Simulation summary

single gas-phase pair of neutral Te and Pb atoms, lowest electronic state found, relative to the separated-atom limit by scalar-relativistic MP2 (remark: not checked against measurements) -> E<sub>int</sub> at R = 0.9 Å 592.5 eV, E<sub>int</sub> at R = 1 Å 375.1 eV, E<sub>int</sub> at R = 1.1 Å 239.1 eV
single gas-phase pair of neutral Cd and Bi atoms, lowest electronic state found, relative to the separated-atom limit by scalar-relativistic LDA (remark: not checked against measurements; lacks spin-orbit coupling, which matters here) -> E<sub>int</sub> at R = 1.2 Å 142.7 eV, E<sub>int</sub> at R = 1.3 Å 92.53 eV, E<sub>int</sub> at R = 1.4 Å 59.87 eV, E<sub>int</sub> at R = 1.5 Å 38.81 eV, E<sub>int</sub> at R = 1.6 Å 25.12 eV, E<sub>int</sub> at R = 1.8 Å 10.25 eV
an isolated pair of neutral Y and Cs atoms, lowest electronic state found, relative to the separate atoms by scalar-relativistic CCSD(T) (remark: not checked against measurements) -> E<sub>int</sub> at R = 3 Å 0.238 eV, E<sub>int</sub> at R = 3.25 Å 0.018 eV
single gas-phase pair of neutral Ta and Bi atoms, lowest electronic state found, relative to the separated-atom limit by scalar-relativistic ωB97M-V (remark: not checked against measurements; lacks spin-orbit coupling, which matters here) -> E<sub>int</sub> at R = 1.2 Å 150.9 eV, E<sub>int</sub> at R = 1.3 Å 100.5 eV, E<sub>int</sub> at R = 1.4 Å 66.83 eV, E<sub>int</sub> at R = 1.5 Å 44.52 eV, E<sub>int</sub> at R = 1.6 Å 29.60 eV, E<sub>int</sub> at R = 1.8 Å 12.00 eV
an isolated pair of neutral Fe and Kr atoms, lowest electronic state found, relative to the separate atoms by scalar-relativistic PBE0 (remark: not checked against measurements) -> E<sub>int</sub> at R = 2 Å 2.156 eV, E<sub>int</sub> at R = 2.2 Å 1.140 eV, E<sub>int</sub> at R = 2.4 Å 0.682 eV, E<sub>int</sub> at R = 2.6 Å 0.445 eV, E<sub>int</sub> at R = 2.8 Å 0.298 eV, E<sub>int</sub> at R = 3 Å 0.195 eV
an isolated pair of neutral Ni and I atoms, lowest electronic state found, relative to the separate atoms by scalar-relativistic ωB97M-V (remark: not checked against measurements) -> E<sub>int</sub> at R = 2.2 Å -2.859 eV
single gas-phase pair of neutral Ge and Os atoms, lowest electronic state found, relative to the separated-atom limit by scalar-relativistic r²SCAN (remark: not checked against measurements) -> E<sub>int</sub> at R = 0.35 Å 8385.9 eV, E<sub>int</sub> at R = 0.4 Å 5707.0 eV, E<sub>int</sub> at R = 0.45 Å 4017.8 eV, E<sub>int</sub> at R = 0.5 Å 2885.4 eV, E<sub>int</sub> at R = 0.6 Å 1508.9 eV, E<sub>int</sub> at R = 0.7 Å 827.6 eV
an isolated pair of neutral P and Cu atoms, lowest electronic state found, relative to the separate atoms by scalar-relativistic r²SCAN (remark: not checked against measurements) -> E<sub>int</sub> at R = 1.1 Å 34.62 eV, E<sub>int</sub> at R = 1.2 Å 21.29 eV, E<sub>int</sub> at R = 1.3 Å 12.64 eV, E<sub>int</sub> at R = 1.4 Å 6.912 eV, E<sub>int</sub> at R = 1.5 Å 3.118 eV, E<sub>int</sub> at R = 1.6 Å 0.653 eV
single gas-phase pair of neutral Nb and Hg atoms, lowest electronic state found, relative to the separated-atom limit by scalar-relativistic r²SCAN (remark: not checked against measurements) -> E<sub>int</sub> at R = 2.4 Å 0.203 eV, E<sub>int</sub> at R = 2.6 Å -0.283 eV, E<sub>int</sub> at R = 2.8 Å -0.429 eV
single gas-phase pair of neutral P and Ca atoms, lowest electronic state found, relative to the separated-atom limit by scalar-relativistic PBE0 (remark: not checked against measurements) -> E<sub>int</sub> at R = 0.45 Å 945.2 eV, E<sub>int</sub> at R = 0.5 Å 707.6 eV, E<sub>int</sub> at R = 0.6 Å 428.4 eV, E<sub>int</sub> at R = 0.7 Å 282.0 eV, E<sub>int</sub> at R = 0.8 Å 190.9 eV, E<sub>int</sub> at R = 0.9 Å 125.8 eV
an isolated pair of neutral Sb and Au atoms, lowest electronic state found, relative to the separate atoms by scalar-relativistic ωB97M-V (remark: not checked against measurements) -> E<sub>int</sub> at R = 1.5 Å 36.03 eV, E<sub>int</sub> at R = 1.6 Å 22.29 eV, E<sub>int</sub> at R = 1.8 Å 7.459 eV, E<sub>int</sub> at R = 2 Å 1.213 eV, E<sub>int</sub> at R = 2.2 Å -1.254 eV, E<sub>int</sub> at R = 2.4 Å -2.040 eV
single gas-phase pair of neutral Rb and In atoms, lowest electronic state found, relative to the separated-atom limit by scalar-relativistic MP2 (remark: not checked against measurements) -> E<sub>int</sub> at R = 0.9 Å 343.6 eV, E<sub>int</sub> at R = 1 Å 217.9 eV, E<sub>int</sub> at R = 1.1 Å 143.1 eV, E<sub>int</sub> at R = 1.2 Å 96.62 eV, E<sub>int</sub> at R = 1.3 Å 66.52 eV, E<sub>int</sub> at R = 1.4 Å 46.37 eV
single gas-phase pair of neutral He and Ti atoms, lowest electronic state found, relative to the separated-atom limit by scalar-relativistic r²SCAN (remark: not checked against measurements) -> E<sub>int</sub> at R = 0.25 Å 716.6 eV, E<sub>int</sub> at R = 0.3 Å 485.7 eV, E<sub>int</sub> at R = 0.35 Å 337.4 eV, E<sub>int</sub> at R = 0.4 Å 239.8 eV
single gas-phase pair of neutral Mn and Tl atoms, lowest electronic state found, relative to the separated-atom limit by scalar-relativistic Hartree-Fock (remark: not checked against measurements; lacks spin-orbit coupling, which matters here) -> E<sub>int</sub> at R = 1.6 Å 19.00 eV, E<sub>int</sub> at R = 1.8 Å 9.114 eV, E<sub>int</sub> at R = 2 Å 4.415 eV, E<sub>int</sub> at R = 2.2 Å 2.195 eV, E<sub>int</sub> at R = 2.4 Å 1.046 eV, E<sub>int</sub> at R = 2.6 Å 0.387 eV
an isolated pair of neutral Be and Ne atoms, lowest electronic state found, relative to the separate atoms by scalar-relativistic ωB97M-V (remark: not checked against measurements) -> E<sub>int</sub> at R = 1.2 Å 3.848 eV, E<sub>int</sub> at R = 1.3 Å 2.728 eV, E<sub>int</sub> at R = 1.4 Å 2.055 eV, E<sub>int</sub> at R = 1.5 Å 1.621 eV, E<sub>int</sub> at R = 1.6 Å 1.312 eV, E<sub>int</sub> at R = 1.8 Å 0.875 eV
single gas-phase pair of neutral N and Te atoms, lowest electronic state found, relative to the separated-atom limit by scalar-relativistic PBE0 (remark: not checked against measurements) -> E<sub>int</sub> at R = 0.15 Å 11831.5 eV, E<sub>int</sub> at R = 0.2 Å 6846.6 eV, E<sub>int</sub> at R = 0.25 Å 4237.0 eV, E<sub>int</sub> at R = 0.3 Å 2785.4 eV, E<sub>int</sub> at R = 0.35 Å 1936.4 eV, E<sub>int</sub> at R = 0.4 Å 1401.8 eV
single gas-phase pair of neutral N and Sn atoms, lowest electronic state found, relative to the separated-atom limit by scalar-relativistic CCSD(T) (remark: not checked against measurements) -> E<sub>int</sub> at R = 1 Å 58.22 eV, E<sub>int</sub> at R = 1.1 Å 35.82 eV, E<sub>int</sub> at R = 1.2 Å 20.97 eV, E<sub>int</sub> at R = 1.3 Å 11.26 eV, E<sub>int</sub> at R = 1.4 Å 5.085 eV, E<sub>int</sub> at R = 1.5 Å 1.299 eV
single gas-phase pair of neutral S and Kr atoms, lowest electronic state found, relative to the separated-atom limit by scalar-relativistic CCSD(T) (remark: not checked against measurements) -> E<sub>int</sub> at R = 2.6 Å 0.614 eV, E<sub>int</sub> at R = 2.8 Å 0.303 eV, E<sub>int</sub> at R = 3 Å 0.140 eV, E<sub>int</sub> at R = 3.25 Å 0.042 eV
an isolated pair of neutral He and Ag atoms, lowest electronic state found, relative to the separate atoms by scalar-relativistic CCSD(T) (remark: not checked against measurements) -> E<sub>int</sub> at R = 0.3 Å 829.2 eV, E<sub>int</sub> at R = 0.35 Å 572.8 eV, E<sub>int</sub> at R = 0.4 Å 402.3 eV, E<sub>int</sub> at R = 0.45 Å 287.9 eV, E<sub>int</sub> at R = 0.5 Å 210.0 eV, E<sub>int</sub> at R = 0.6 Å 118.2 eV
an isolated pair of neutral O and Hf atoms, lowest electronic state found, relative to the separate atoms by scalar-relativistic ωB97M-V (remark: not checked against measurements; lacks spin-orbit coupling, which matters here) -> E<sub>int</sub> at R = 1.4 Å -3.774 eV, E<sub>int</sub> at R = 1.5 Å -6.585 eV
single gas-phase pair of neutral Zn and Ga atoms, lowest electronic state found, relative to the separated-atom limit by scalar-relativistic CCSD(T) (remark: not checked against measurements; less sure, as one determinant describes the pair poorly) -> E<sub>int</sub> at R = 0.9 Å 171.1 eV
single gas-phase pair of neutral He and Xe atoms, lowest electronic state found, relative to the separated-atom limit by scalar-relativistic PBE0 (remark: the same calculation in r2SCAN missed its lab check on noble gases' repulsion below 80 eV) -> E<sub>int</sub> at R = 2.4 Å 0.416 eV, E<sub>int</sub> at R = 2.6 Å 0.204 eV, E<sub>int</sub> at R = 2.8 Å 0.096 eV, E<sub>int</sub> at R = 3 Å 0.043 eV, E<sub>int</sub> at R = 3.25 Å 0.013 eV
single gas-phase pair of neutral O and La atoms, lowest electronic state found, relative to the separated-atom limit by scalar-relativistic LDA (remark: not checked against measurements) -> E<sub>int</sub> at R = 1.2 Å 10.89 eV, E<sub>int</sub> at R = 1.3 Å 1.406 eV, E<sub>int</sub> at R = 1.4 Å -4.108 eV, E<sub>int</sub> at R = 1.5 Å -7.277 eV
single gas-phase pair of neutral F and Zr atoms, lowest electronic state found, relative to the separated-atom limit by scalar-relativistic CCSD(T) (remark: not checked against measurements) -> E<sub>int</sub> at R = 0.3 Å 2854.6 eV, E<sub>int</sub> at R = 0.35 Å 1940.4 eV, E<sub>int</sub> at R = 0.4 Å 1368.9 eV, E<sub>int</sub> at R = 0.45 Å 998.0 eV, E<sub>int</sub> at R = 0.5 Å 745.4 eV, E<sub>int</sub> at R = 0.6 Å 425.0 eV
single gas-phase pair of neutral Be and Pb atoms, lowest electronic state found, relative to the separated-atom limit by scalar-relativistic Hartree-Fock (remark: not checked against measurements; lacks spin-orbit coupling, which matters here) -> E<sub>int</sub> at R = 0.8 Å 127.6 eV, E<sub>int</sub> at R = 0.9 Å 81.67 eV, E<sub>int</sub> at R = 1 Å 53.84 eV, E<sub>int</sub> at R = 1.1 Å 36.35 eV, E<sub>int</sub> at R = 1.2 Å 25.04 eV, E<sub>int</sub> at R = 1.3 Å 17.50 eV
single gas-phase pair of neutral Ne and Tc atoms, lowest electronic state found, relative to the separated-atom limit by scalar-relativistic LDA (remark: not checked against measurements) -> E<sub>int</sub> at R = 1.1 Å 43.00 eV, E<sub>int</sub> at R = 1.2 Å 28.11 eV, E<sub>int</sub> at R = 1.3 Å 17.85 eV, E<sub>int</sub> at R = 1.4 Å 11.37 eV, E<sub>int</sub> at R = 1.5 Å 7.344 eV, E<sub>int</sub> at R = 1.6 Å 4.871 eV
an isolated pair of neutral Ar and Sc atoms, lowest electronic state found, relative to the separate atoms by scalar-relativistic MP2 (remark: not checked against measurements) -> E<sub>int</sub> at R = 3 Å 0.203 eV, E<sub>int</sub> at R = 3.25 Å 0.113 eV, E<sub>int</sub> at R = 3.5 Å 0.055 eV
single gas-phase pair of neutral Na and Nb atoms, lowest electronic state found, relative to the separated-atom limit by scalar-relativistic LDA (remark: not checked against measurements) -> E<sub>int</sub> at R = 1.8 Å 3.043 eV, E<sub>int</sub> at R = 2 Å 1.249 eV, E<sub>int</sub> at R = 2.2 Å 0.040 eV, E<sub>int</sub> at R = 2.4 Å -0.648 eV, E<sub>int</sub> at R = 2.6 Å -1.003 eV
single gas-phase pair of neutral Ca and Hf atoms, lowest electronic state found, relative to the separated-atom limit by scalar-relativistic Hartree-Fock (remark: not checked against measurements; lacks spin-orbit coupling, which matters here) -> E<sub>int</sub> at R = 2.8 Å 0.320 eV
single gas-phase pair of neutral Pd and Lu atoms, lowest electronic state found, relative to the separated-atom limit by scalar-relativistic Hartree-Fock (remark: not checked against measurements) -> E<sub>int</sub> at R = 1.4 Å 32.64 eV, E<sub>int</sub> at R = 1.5 Å 20.01 eV, E<sub>int</sub> at R = 1.6 Å 11.87 eV, E<sub>int</sub> at R = 1.8 Å 3.497 eV, E<sub>int</sub> at R = 2 Å 0.254 eV, E<sub>int</sub> at R = 2.2 Å -0.912 eV
single gas-phase pair of neutral Be and Ti atoms, lowest electronic state found, relative to the separated-atom limit by scalar-relativistic LDA (remark: not checked against measurements) -> E<sub>int</sub> at R = 0.07 Å 11164.1 eV, E<sub>int</sub> at R = 0.1 Å 6598.2 eV, E<sub>int</sub> at R = 0.125 Å 4646.6 eV, E<sub>int</sub> at R = 0.15 Å 3443.6 eV, E<sub>int</sub> at R = 0.2 Å 2065.4 eV, E<sub>int</sub> at R = 0.25 Å 1316.0 eV
an isolated pair of neutral Br and Y atoms, lowest electronic state found, relative to the separate atoms by scalar-relativistic LDA (remark: not checked against measurements) -> E<sub>int</sub> at R = 1.3 Å 54.04 eV, E<sub>int</sub> at R = 1.4 Å 35.62 eV, E<sub>int</sub> at R = 1.5 Å 22.45 eV, E<sub>int</sub> at R = 1.6 Å 13.35 eV, E<sub>int</sub> at R = 1.8 Å 2.619 eV, E<sub>int</sub> at R = 2 Å -2.447 eV